crystal, case, method, Hirshfeld charge on Mo [e], lowest Hirshfeld charge on any carbonyl ligand [e], most positive Hirshfeld charge on a single CO ligand [e], Hirshfeld charge of the py ligand [e], Hirshfeld spin density on Mo, Hirshfeld spin population per carbonyl ligand (minimum value)
gaseous Mo(CO)5(py)⁺, "doublet, cation of: pentacarbonyl(pyridine)molybdenum", ωB97X-D3(BJ), 0.33, 0.06, 0.07, 0.34, 0.68, 0.04